crystal, symmetry, system, theory, remark, result
Pb4Cd2TeSSe4, C2, -, PET-OMAD-S (machine-learned potential), -, E_f -0.5 eV per atom
orthorhombic MgY2Rh4P3, C222, -, r2SCAN-L, -, D(E) averaged from about 0.4 eV below to about 0.4 eV above EF 0.453 states/eV per atom
tetragonal Nb5Ga3(1 0 1) surface, I4/mcm, 11.3 Å thin film, DFT-r2SCAN, -, D(E) averaged from about 0.2 eV below to about 0.2 eV above EF 0.808 states/eV per atom
CsMo3Te3, P63/m, -, DFT-PBEsol, -, E_f -0.5 eV per atom
orthorhombic Ag3GeS4, Pmn21, "neutral Ge vacancy (VGe), 32-atom simulation cell", DFT-r2SCAN, -, average outward displacement of the defect's nearest neighbors -0.665 Å; maximum host-atom displacement 2.195 Å
monoclinic CaIn3Bi2(0 0 1) surface, C2/c, 8.9 Å thin film, DFT-HSE06, "doubtful: the cells may differ in a second way, such as a distortion that only some of them made, so their differences needn't come from the stated change", WF 3.9 eV
Cu3Au-type TiIr3, -, "vanadium on the Ti site, 1 out of 8", MS-PBEl, -, D(E) averaged from about 0.4 eV below to about 0.4 eV above EF 0.669 states/eV per atom
tetragonal Ag2HgGeSe4, I-42m, -, DFT-r2SCAN, -, E_f -0.2 eV per atom
BaPtGa, P4/nmm, -, rev-vdW-DF2, -, D(E) averaged from about 0.2 eV below to about 0.2 eV above EF 0.727 states/eV per atom
rhombohedral Li3TaSSe3, R3m, "Cl on the Se site (ClSe), 1 out of 12", DD-r2SCANH, -, calculated occupied-unoccupied gap 3.023 eV; total spin moment per cell 1 μ_B; largest local magnetic moment (spin contribution) 0.617 μ_B
rhombohedral CdInPSe(11-20) surface, R3m, 4.2 Å thin film, DFT-PBEsol, -, ionisation energy 5.6 eV
CdSnO3, Pnma, -, MACE-MPA-0+D3(BJ) (machine-learned potential), -, average volume per atom 12 Å3/atom